DFT results

Experimentally, FeS2 (Pnnm) has a density of 4.8813 g/cm³ (marcasite, X-ray density) and a cohesive energy of 3.92 eV per atom (marcasite). At the DFT (r2SCAN) level, marcasite FeS2 shows a ρ_calc of 4.93 g/cm^3, an energy relative to competing phases of -94 meV atom⁻¹ and a crystal binding energy relative to isolated atoms of 4.04 eV atom⁻¹.

At the DFT (r2SCAN) level, a Cs2CoF5(111) slab (No. 65) shows a specific surface energy of 0.26 J/m².

According to DFT (r2SCAN), B19 MoRh has an average volume per atom of 14.5 Å3/atom.

At the DFT (r2SCAN) level, Ca3Zr2O7 (Cmcm) shows an average volume per atom of 13.7 Å3/atom.

At the r2SCAN+rVV10 level, ordered PbSe0.75S0.25 (No. 123) shows a net magnetic moment μ of 0.00 μB per atom.

According to r2SCAN+rVV10, ZnGaAsS (No. 160) has an average volume per atom of 21.0 Å3/atom.

At the DFT (r2SCAN) level, Gd3Ag4Cd2 (No. 139) shows a calculated energy band gap of 0.00 eV.

At the DFT (r2SCAN) level, FeCoPt2 (No. 123) shows a largest atom-resolved magnetic moment of 3.28 μ_B, a magnetization of 1.28 T and an absolute spin polarisation at the Fermi level of 56 %.